Simulation summary

## amorphous 3:1:1 indium-gallium-zinc oxide, O atom (neighbours Ga at 1.92 Å (which has 5 O), In at 2.10 Å (5 O), In at 2.15 Å (6 O); 2.5 Å from the defect) at an O vacancy holding one H (charge -1; as H on metal; the missing O was bonded to 2 In and 1 Ga; nearest metals In at 2.0 Å, Ga at 2.2 Å, In at 2.3 Å, In at 3.4 Å and Ga at 3.6 Å)
DFT (r2SCAN) results
remark: not checked against measurements; a learned potential made the glass; metals trap two of the electrons, and in HSE06 such forms are almost never as stable as charge +1; without the cell's charged background, about 0.2 eV higher per unit of positive charge; with the core hole its sign may differ
initial-state O 1s binding-energy shift (relative to its element's mean in the defect-free film): 0.49 eV
initial-state O 1s binding-energy shift (relative to the same atom without the defect): 0.64 eV

## a-In$_2$O$_3$, In atom (bonded to 6 O; to 5 O without the defect; 2.61 Å from the defect) at an O vacancy holding two H (charge +2; as one H on metal and a hydroxyl; the missing O was bonded to 4 In; nearest metals In at 2.1 Å, In at 2.1 Å, In at 2.4 Å, In at 2.6 Å and In at 3.5 Å)
DFT (r2SCAN) results
remark: not checked against measurements; a learned potential made the glass; without the cell's charged background, about 0.2 eV higher per unit of positive charge; with the core hole its sign may differ
initial-state In 1s binding-energy shift (relative to its element's mean in the defect-free film): 0.66 eV
initial-state In 1s binding-energy shift (relative to the same atom without the defect): 0.40 eV

## SiO$_2$/Si$_{0.75}$Ge$_{0.25}$(001) system with the in-plane lattice parameter fixed to that of Si, Si atom (bonded to 3 Si at 2.38 to 2.41 Å; 0.0 Å from the defect's centre; 0.5 Å into the Si0.75Ge0.25 from the interface) at a Si dangling bond (backed by three Si) (charge -1; 0.5 Å into the Si0.75Ge0.25 from the interface) in a stack
HSE06 ΔSCF results
remark: atoms' shifts narrowly missed their lab check; one small model of the interface; the alloy is an ordered stand-in; the frozen core made Si's shifts 12% too large in test molecules
core-level Si 2p binding-energy shift (relative to the mean line inside the Si0.75Ge0.25 without the defect): -1.40 eV

## cubic Y2O3 (Ia-3), Cl on O's site, charge -1, spin 1, about C1 symmetry, nucleus: O with 4 Y at 2.23 to 2.28 Å, 6.76 Å from the atom with the most spin
hybrid DFT (HSE06) results
isotropic ¹⁷O hyperfine coupling a: -8.19 MHz
axial ¹⁷O hyperfine coupling b (A∥ = a + 2b): -1.86 MHz
quadrupole coupling eQVzz/h of ¹⁷O: -0.80 MHz
field-gradient asymmetry η: 0.79
net spin on the atom (in its Voronoi cell): 0.068 electrons
net s spin on the atom (in its PAW sphere): 0.002 electrons

## Cl interstitial in amorphous Ga-Zn-O (Ga:Zn = 1:5), Fermi level at the conduction band minimum, against ½Cl2
DD-PBE0 results
remark: a learned potential made the glass; not checked against measurements
standard deviation over sites of the formation energy (charge -1): 0.41 eV

## reaction 2 Ni(tmeda)Cl2(g) + 7 Al(C2H5)3(g) → Ni2Al3(s) + 4 Al(C2H5)2Cl(g) + 2 tmeda(g) + 13 C2H4(g) + 13/2 H2(g), tmeda: tetramethylethylenediamine
optB88-vdW//rev-vdW-DF2 results
remark: this method missed its lab check, putting depositions too far uphill
electronic reaction energy: 5.15 eV
reaction free energy with each gas at 1 bar (200 °C): -7.35 eV
reaction free energy with each gas at 1 bar (300 °C): -9.54 eV
reaction free energy with each gas at 1 bar (400 °C): -11.71 eV

## an O vacancy near the interface of amorphous HfO2 on amorphous SiO2, 2.0 Å into the amorphous HfO2 from interface 1
DFT (r2SCAN) results
remark: one site in one model; a metastable level in HSE06; the glass itself may hold the carrier; the defect moves or rebonds away from this site; a nearby site is lower; a lower state of another sort isn't counted; a lower structure may be missing; the same calculation in HSE06 missed its lab check
transition level above valence band of amorphous HfO2 (+2/+1): 3.58 eV

## amorphous SiO2 with 4.1 OH per nm², band of the antisymmetric C-H stretch of CH3 bonded to C (2 modes per cell) at the reacting site before the step O-H* + O-Si(nPr)Cl2* → (O)2Si(nPr)Cl* + HCl (earlier: Si(nPr)Cl3 binds at O-H and loses Cl as HCl), 1.5 nm² cell
rev-vdW-DF2 results
remark: one small patch, and a learned potential made the glass
mean length of the stretching bonds: 1.102 Å

## zincblende gallium antimonide (F$\bar{4}$3m, No. 216), manganese in an interstitial position
DD-RSH-CAM results
remark: a lower state may be missing; this method missed its lab check
highest stable charge: 2 e
lowest stable charge: 0.00 e

## non-crystalline Ga-Zn oxide of metal composition Ga:Zn = 1:1, O atom (bonded to 1 Ga and 3 Zn; 3.27 Å from the defect) at an O vacancy holding one H (charge -1; as H on metal; the missing O was bonded to 2 Ga and 1 Zn; nearest metals Zn at 1.7 Å, Ga at 1.7 Å, Ga at 2.1 Å, Zn at 3.4 Å and Ga at 3.5 Å)
DFT (r2SCAN) results
remark: such values missed their lab check; a learned potential made the glass; metals trap two of the electrons
quadrupole coupling C_Q of ¹⁷O: -2.73 MHz
field-gradient asymmetry η: 0.16

## β-gallium(III) oxide, substitutional magnesium on the gallium site neighboring substitutional fluorine on the oxygen site, charge +1, spin 1/2, on the O site with 3 Ga at a mean 1.91 Å and the Ga site with 6 O at a mean 2.00 Å, about C1 symmetry, nucleus: O with 3 Ga at 1.84 to 1.97 Å, 3.04 Å from the atom with the most spin
hybrid DFT (HSE06) results
net p spin on the atom (in its PAW sphere): 0.019 electrons

## Cl at the coincidence interface of Ru(0001) with two sheets of graphene, one solute atom per 0.82 nm², matched at 13:16 surface cells, rotated by 13.9°, graphene strained by -1% and -1%
r2SCAN+rVV10 results
remark: not checked against measurements; an idealized interface, with no sites tried inside the graphene
free-surface segregation energy from a substitutional site in bulk Ru (negative if bound) (solute on the Ru fracture surface): -6.47 eV

## non-crystalline Ga-Zn oxide of metal composition Ga:Zn = 1:2, Zn atom (bonded to 4 O; 3.23 Å from the defect) at an O vacancy (charge +2; the missing O was bonded to 4 Zn; nearest metals Zn at 2.4 Å, Zn at 2.5 Å, Zn at 2.7 Å, Zn at 2.8 Å and Zn at 3.2 Å)
LAK on r2SCAN geometries results
remark: such values missed their lab check; a learned potential made the glass
quadrupole coupling C_Q of ⁶⁷Zn: 19.1 MHz

## zinc-blende GaP (F-43m), P on Ga's site, charge +1, Td symmetry
DFT (r2SCAN) results
remark: the cell may be too small
mean distance from P to 4 P neighbours (for the defect's P, 64-site cell, one k-point): 2.323 Å
net spin moment: 1 μB

## non-crystalline In-Zn oxide of metal composition In:Zn = 2:1, O atom (bonded to 4 In; 3.86 Å from the defect) at interstitial H (charge -1; as a hydroxyl; nearest metals Zn at 2.4 Å, In at 2.6 Å, In at 2.7 Å, Zn at 2.8 Å and In at 2.9 Å)
DFT (r2SCAN) results
remark: such values missed their lab check; a learned potential made the glass; it may ionize in a larger cell; metals trap two of the electrons, and in HSE06 such forms are almost never as stable as charge +1; includes a lasting rearrangement of the glass
quadrupole coupling C_Q of ¹⁷O: -2.94 MHz
field-gradient asymmetry η: 0.18

## S-substituted C54-TiSi$_2$(131) (one Ti site, 4.6 Å below the Si/Ti-terminated surface), axes a < b < c, S relaxes off the site
RPBE on rescaled rev-vdW-DF2 geometries results
remark: the same calculation in rev-vdW-DF2 missed its lab check on pure metals
substitution energy (S taken from gaseous H2S minus H2, Ti returned to solid Ti): 3.89 eV